Computed values

HSE06-D3(BJ)//r²SCAN+rVV10 predicts that the reaction O-H* + PH2(tBu) → O-PH(tBu)* + H2 (PH2(tBu) = (tert-butyl)phosphine) on amorphous Si₂N₂O slab bearing NH₂ (1.7 nm⁻²), OH (3.4 nm⁻²) and NH (3.4 nm⁻²) (1.18 nm² cell) (remark: not checked against measurements; its edge-sharing tetrahedra may be unusually reactive; one patch of a glass that a learned potential made; the slab has a lower form) has an E(separated products) − E(separated reactants) of -0.38 eV.
optB88-vdW//rev-vdW-DF2 predicts that the reaction Rh(CH3C(O)CHC(CH2)O)(acac)2* → Rh(acac)2* + CH3C(O)CHC(CH2)O* on Rh(211) (acac: acetylacetonate) (remark: this method puts whole depositions too far uphill) has a reaction energy for separately adsorbed reactants and products of -0.55 eV.
optB88-vdW//r²SCAN+rVV10 gives the reaction Ru(PhEt)(Et-chd·H)* + H2 → RuH(PhEt)(Et-chd·H)* + H* (with that H on an atom that held the fragment) on amorphous SiO₂ (4.1 OH/nm²) after the reaction O-H* + Ru(PhEt)(Et-chd) → O-Ru(PhEt)(Et-chd·H)* (1.45 nm² cell) (remark: not checked against measurements; a product has no bond to the surface, and might desorb; one patch of a glass that a learned potential made; other bonds change too; the precursor's own reaction is doubtful; the slab has a lower form) a reaction energy before product desorption, relative to the separated reactants of -0.25 eV.
r²SCAN+rVV10//rev-vdW-DF2 predicts that the surface reaction N₂H₄(ads) + O(ads) → NH₂NH(ads) + OH(ads) on Ru(0001) bearing 9.8 preadsorbed O per nm² (1.02 nm² cell) (remark: not checked against measurements) has a reaction energy for separately adsorbed reactants and products of -0.24 eV.
rev-vdW-DF2 gives the reaction COH* → OH* + C* on Si-terminated hexagonal MoSi2(10-11) (remark: not checked against measurements) a reaction energy for separately adsorbed reactants and products of -1.46 eV.
optB88-vdW//rev-vdW-DF2 predicts that decomposition of adsorbed CHCHCHCH to adsorbed CHCHCH and adsorbed CH on Al-terminated θ-CuAl₂(001) (remark: not checked against measurements) has a reaction energy for separately adsorbed reactants and products of -0.73 eV.
optB88-vdW//rev-vdW-DF2 gives the surface reaction CH₂C(CH)CH₂(ads) + O(ads) → CH₂C(C)CH₂(ads) + OH(ads) on Mo(111) (remark: not checked against measurements) a reaction energy for separately adsorbed reactants and products of 0.17 eV.
RPBE//rev-vdW-DF2 gives C₂H₆* decomposition to C₂H₅* + H* on the Si termination of C49-TiSi₂(021) in the a < c < b cell setting (remark: not checked against measurements) a reaction energy for separately adsorbed reactants and products of -0.08 eV.
RPBE//r²SCAN+rVV10 predicts that the etch step (*N)2HfF2 + HCl(g) → (*N)HfClF2 + *NH (HCl breaking the Hf-N back bond; once the site has reacted with 1 HF; Hf in place of the reacting Si atom; the site also has a dative bond to *NH; the site also has a dative bond to *NH2) on β-phase Si₃N₄ (0001) surface functionalized with NH₂ at 6.0 groups/nm² and NH at 6.0 groups/nm² (1.50 nm² cell) (remark: not checked against measurements; other bonds change too) has a reaction energy E_rxn of product formation at the best site located, referenced to infinitely separated reactants of -0.95 eV.
ωB97M-V//r²SCAN+rVV10 gives the etch step (*Si)GeH3 → *SiH + GeH2(g) (GeH2 leaving) on Si(111) capped by a monolayer of H, one on each topmost Si (1.15 nm² cell) (remark: r2SCAN+rVV10 missed its lab check on desorption) an overall reaction energy to the desorbed products of 2.04 eV.
rev-vdW-DF2 gives *SiFN(CH₃)₂ → *SiN(CH₃)₂ + *F on CoSi₂(111) (Si-terminated) (remark: not checked against measurements) a reaction energy for separately adsorbed reactants and products of 0.41 eV.
RPBE//rev-vdW-DF2 gives the reaction Al(C2H5)3I* → Al(C2H5)3* + I* on Al-terminated Al3Ta(110) (remark: this method puts whole depositions too far uphill) a reaction energy for separately adsorbed reactants and products of -0.10 eV.
HSE06-D3(BJ)//r²SCAN+rVV10 with a CCSD(T) cluster correction predicts that the reaction H* + H* → H2(g) (recombinative desorption) at the two atoms of one dimer (Si-H and Si-H) on Si(001)-(2×1):H with one Ge atom at the nearest non-bonded equivalent top-layer site to the reaction site (2.36 nm² cell) (remark: not checked against measurements) has a reaction energy with products at infinite separation of 2.19 eV, a ΔE_rxn (adsorbed products, before desorption) of 2.15 eV and an energy of desorption of the gaseous product of 0.05 eV.
RPBE//rev-vdW-DF2 predicts that the reaction Ir(Me-amd)* + H* → Ir* + HMe-amd* on Al/Ir-terminated IrAl(110) (HMe-amd: N,N'-dimethylacetamidine, Me-amd: N,N'-dimethylacetamidinate) (remark: this method puts whole depositions too far uphill) has a reaction energy for separately adsorbed reactants and products of 1.28 eV.
RPBE//rev-vdW-DF2 predicts that CH₂CCHCH* → CH₂CCHC* + H* on Ir(111) (remark: not checked against measurements) has a reaction energy for separately adsorbed reactants and products of 0.04 eV.
r²SCAN+rVV10//rev-vdW-DF2 predicts that the reaction Mo(N(CH3)2)4* → Mo(N(CH3)2)3* + N(CH3)2* on Mo/N-terminated β-Mo2N(001) (remark: this method puts whole depositions too far uphill; may include the slab's own magnetism) has a reaction energy for separately adsorbed reactants and products of -1.14 eV.
RPBE//rev-vdW-DF2 gives the reaction H2O* + I* → HI* + OH* on Al/Co-terminated CoAl(110) (remark: not checked against measurements) a reaction energy for separately adsorbed reactants and products of 1.33 eV.
RPBE//rev-vdW-DF2 predicts that H transfer from adsorbed SiHF₃ to the Ni/Si-terminated NiSi(010) surface (unit cell with b < a < c) to give SiF₃* and H* (remark: not checked against measurements) has a reaction energy for separately adsorbed reactants and products of -0.70 eV.
rev-vdW-DF2//r²SCAN+rVV10 gives the reaction O-H* + MoO2Cl2 → O-MoO2Cl* + HCl at a full inhibitor layer of butanoic acid (bound by nPrCOOH + OH* → C4H7O2* + H2O; 4.5 per nm²) on a-Al₂O₃ slab with 7.2 surface OH per nm² (1.11 nm² cell) (remark: not checked against measurements; one patch of a glass that a learned potential made; the slab has a lower form) an E(separated products) − E(separated reactants) of 1.49 eV.
HSE06-D3(BJ)//r²SCAN+rVV10 predicts that the reaction [C2H5O]* + Hf(NMe2)4 → NMe2* + [C2H5O]Hf(NMe2)3 (Hf(NMe2)4 = tetrakis(dimethylamido)hafnium) at a full inhibitor layer of ethanol (bound by EtOH + OH* → C2H5O* + H2O; 5.9 per nm²) on a-HfO₂ slab with 6.7 surface OH per nm² (1.19 nm² cell) (remark: not checked against measurements; one patch of a glass that a learned potential made) has a reaction energy before product desorption, relative to the separated reactants of -0.35 eV and an E(separated products) − E(separated reactants) of 0.39 eV.
RPBE//rev-vdW-DF2 predicts that the reaction Ti(N(CH3)2)2* + H* → Ti(N(CH3)2)* + HN(CH3)2* on N/Ti-terminated TiN(100) (remark: this method puts whole depositions too far uphill) has a reaction energy for separately adsorbed reactants and products of 0.94 eV.
optB88-vdW//r²SCAN+rVV10 gives the reaction HfCp2Cl2 → Hf(C5H5)2Cl* + Cl* (HfCp2Cl2 = dichlorobis(cyclopentadienyl)hafnium) on bare Cu(111) (0.88 nm² cell) (remark: not checked against measurements) a reaction energy before product desorption, relative to the separated reactants of -0.48 eV.